Simulation summary

r2SCAN, with faces that PET-OMat relaxed and DFT didn't run on Y2GaH2 (#164) finished: formation energy of a 5 nm nanoparticle (slabs relaxed with an MLIP only) = -0.530 eV atom⁻¹